Calculations on PuIBrF [R3m, no. 160] with r2SCAN+rVV10 yield an average volume per atom of 27.6 Å³ per atom. With DFT-r2SCAN, we obtain for Y3Ni4Sn4 [Immm, no. 71] an average volume per atom of 20.6 Å³ per atom.